DFT results

formula	case	theory	remark	core-level Al 2p3/2 binding-energy shift (relative to the substrate's own line) [eV]
a-Al₂O₃ (7.2 F/nm²)	surface Al atom (bonded to F and 3 O, and to N of the adsorbate; 1.5 Å below the adsorbate-free surface's top heavy atom) beside intact adsorbed SiMe3(NMe2), surface coverage 0.90 nm⁻²	PBEsol ΔSCF on r2SCAN+rVV10 geometries	its lab check passed, but had no case like this; one small patch, and a learned potential made the glass; the surface is metastable, as it has a lower form; a bond of the surface opens	0.47